Calculations on the 193Ir Mössbauer spectrum of Ti6IrN4 (space group Cmcm) with DFT-r2SCAN yield an electric quadrupole splitting at the iridium nucleus of 3.70 mm/s, an Ir-site V_zz of 21.4 ×10²¹ V/m² and an EFG asymmetry parameter η at the Ir site of 0.89.

With DFT-r2SCAN, we obtain for AlCaInS4 (space group Cmcm) a polaron-renormalised hole mass of 4.9 m₀.

Calculations on ClHg2O (space group C2/c) with r2SCAN + SOC yield an intrinsic carrier concentration at 900 K of 9.4e+14 cm^-3.

With HSE06 + SOC, we obtain for p-type carriers in Mo2Se6W (space group P3m1) a peak relaxation-time-normalized power factor at 300 K with S at least 100 μV K⁻¹ in absolute value of 2.8 ×10¹⁰ W/(m K² s), a peak relaxation-time-normalized power factor at 600 K with S at least 100 μV K⁻¹ in absolute value of 8.4 ×10¹⁰ W/(m K² s) and a peak relaxation-time-normalized power factor at 900 K with S at least 100 μV K⁻¹ in absolute value of 22 ×10¹⁰ W/(m K² s).

Calculations on Sb-121 Moessbauer spectrometry of LaSbY2 (space group Cmcm) with r2SCAN+rVV10 yield a Sb Mössbauer quadrupole coupling constant e²qQ of 2.81 mm/s, a Sb-site V_zz of -6.41 ×10²¹ V/m² and an EFG asymmetry parameter η at the Sb site of 0.21.

Calculations on p-type carriers in Ca3O7Sn2 (space group Cmcm) with HSE06 + SOC yield a Seebeck coefficient (1e+18 cm⁻³ doping, 900 K) of 799 μV K⁻¹, a Seebeck coefficient (1e+19 cm⁻³ doping, 900 K) of 601 μV K⁻¹, a Seebeck coefficient (1e+20 cm⁻³ doping, 900 K) of 404 μV K⁻¹ and a Seebeck coefficient (1e+21 cm⁻³ doping, 900 K) of 218 μV K⁻¹.

With DFT-r2SCAN, we obtain for AuGa2PdSr (space group P4/nmm) an Au-site V_zz of -2.60 ×10²¹ V/m², an EFG asymmetry parameter η at the Au site of 0.00, a magnitude of the Au quadrupole coupling constant of 34.4 MHz and a highest pure quadrupole resonance frequency of gold of 17.2 MHz.

With r2SCAN+rVV10, we obtain for AuSbSe (space group C2/c) an Au-site V_zz of 26.8 ×10²¹ V/m², an EFG asymmetry parameter η at the Au site of 0.47, a magnitude of the Au quadrupole coupling constant of 355 MHz and a highest pure quadrupole resonance frequency of gold of 184 MHz.